Calculated properties

phonons alone in r2SCAN, at 300 K run on Ti₆In₂H [P3̄m1, trigonal] finished: electron λ_mfp (300 K, r2SCAN) = 2.2 nm
phonons alone in r2SCAN, at 300 K run on LiMgPtSn [F4̄3m, cubic] finished: electron λ_mfp (300 K, r2SCAN) = 13.9 nm
phonons alone in r2SCAN, at 300 K run on SrPtSb [I4₁md, tetragonal] finished: electron λ_mfp (300 K, r2SCAN) = 6.5 nm
phonons alone in r2SCAN, at 300 K run on GaAl [Cmc2₁, orthorhombic] finished: electron λ_mfp (300 K, r2SCAN) = 17.3 nm
phonons alone in r2SCAN, at 300 K run on Nb₃Ru [Fm3̄m, cubic] finished: electron λ_mfp (300 K, r2SCAN) = 11.3 nm
phonons alone in r2SCAN, at 300 K run on Ti₂CrFe₄Be [P4/mmm, tetragonal] finished: electron λ_mfp (300 K, r2SCAN) = 20.5 nm
phonons alone in r2SCAN, at 300 K run on KBe₂Sb₂ [I4/mmm, tetragonal] finished: electron λ_mfp (300 K, r2SCAN) = 7.9 nm
phonons alone in r2SCAN, at 300 K run on TiRh3 [Pm-3m] finished: electron λ_mfp (300 K, r2SCAN) = 7.1 nm
phonons alone in r2SCAN, at 300 K run on LiPd2H [I4/mmm] finished: electron λ_mfp (300 K, r2SCAN) = 25.7 nm
phonons alone in r2SCAN, at 300 K run on LiBaAuSbAs [P4/nmm] finished: electron λ_mfp (300 K, r2SCAN) = 7.3 nm
phonons alone in r2SCAN, at 300 K run on ZrTl [P4/mmm, tetragonal] finished: electron λ_mfp (300 K, r2SCAN) = 9.6 nm
phonons alone in r2SCAN, at 300 K run on 1T-RhTe2 [P-3m1] finished: electron λ_mfp (300 K, r2SCAN) = 4.2 nm